Ca4Bi6O13 in Amm2 | r2SCAN | maximum longitudinal piezoelectric stress coefficient: 0.82 C/m² | largest longitudinal piezoelectric charge coefficient: 11.2 pC/N | largest shear component of the piezoelectric strain tensor: 20.7 pC/N | magnitude of the hydrostatic piezoelectric coefficient d_h: 7.5 pC/N | highest longitudinal piezoelectric coefficient g: 74.4 mV m/N | highest electromechanical coupling constant K² (thickness mode): 4.4 %
Cs4Co3F10 in P-1 | r2SCAN+U | Cs a-axis RMS displacement at 298 K: 0.126 angstrom | Cs rms displacement from equilibrium along b, ⟨u_b²⟩^(1/2), at 298 K: 0.127 angstrom | rms thermal displacement of Cs atoms parallel to c at 298 K: 0.155 angstrom | Co a-axis RMS displacement at 298 K: 0.102 angstrom | Co rms displacement from equilibrium along b, ⟨u_b²⟩^(1/2), at 298 K: 0.106 angstrom | rms thermal displacement of Co atoms parallel to c at 298 K: 0.099 angstrom